Simulation summary

- BaCdOS (#186), (11$\bar{2}$0)-oriented surface, 10.4 Å thick film: HSE06 surface energy 0.52 J/m²
- YSi3 (I4/mmm), Bi substituting for Y (12-fold site), 1 in 8: r²SCAN-L (remark: doubtful: it includes the strain energy of another functional's geometry) substitution energy 4.54 eV